DFT results

1. MnNiSn [F-43m]: optB86b-vdW total magnetic moment per atom 1.10 μ_B/atom
2. In4NPAs2 [Pmm2], neutral antisite P on the As sublattice, 32-atom host supercell: r²SCAN mean radial shift ⟨Δr⟩ of the defect's first neighbours (negative if inward) -0.058 angstrom, maximum displacement of a host atom from its unrelaxed position 0.067 angstrom
3. BaRh2F12 [P-1]: HISS theoretical bandgap 3.08 eV
4. ilmenite nickel titanium oxide, (11-20) surface, slab thickness = 7.5 Å: HSE (remark: not the ground state) total magnetic moment per atom 0.40 μ_B/atom
5. Zr6IrSn2 [P-62m], In substituting for Sn, 1 in 6: GGA-PBEsol N(E) within ~0.4 eV of EF 1.008 states/eV per atom
6. LaPtPdIn, (10-10) thin film, ~8 Å thick, outermost La replaced by Ce: GGA-PBEsol average nearest-neighbour interatomic distance 2.731 angstrom, geometric thickness (center to center of the outermost atoms) 6.214 angstrom, separation between a replacement atom and the closest atom in the rest of the thin film 2.763 angstrom
7. SrNi2Si [Pmmn], (100) surface, slab thickness = 6.0 Å: r²SCAN+rVV10 γ_surf 1.55 J m-2
8. Np2Ni2In [P4/mbm]: GGA-PBEsol (remark: not the ground state) length of lattice vector a 7.023 angstrom, lattice parameter c 3.727 angstrom, D_calc 12.76 g/cm³, average nearest-neighbour interatomic distance 2.723 angstrom, shortest nearest-neighbor distance 2.673 angstrom